Calculated properties

- Pb2MgTeO6 (space group Fm-3m): DFT-PBE density 8.34 g cm⁻³, E_compound − E_competing phases 26 meV atom⁻¹, cohesive energy (E_coh) 4.26 eV per atom
- K2CoPdF6 (space group P4/mmm): r2SCAN+U density 4.09 g cm⁻³, E_compound − E_competing phases 12 meV atom⁻¹
- Ni2Be3B2 (space group No. 15): DFT-PBE density 5.03 g cm⁻³, E_compound − E_competing phases 56 meV atom⁻¹, cohesive energy (E_coh) 4.97 eV per atom, density of states at the Fermi level 0.21 per eV per atom
- Cs2O (space group Pn-3m): DFT-PBE density 3.41 g cm⁻³, E_compound − E_competing phases 248 meV atom⁻¹, cohesive energy (E_coh) 2.25 eV per atom, density of states at the Fermi level 0.30 per eV per atom; vs experiment: Cs2O (R-3m): density = 4.65 g/cm³, cohesive energy = 2.58 eV per atom (heats of formation)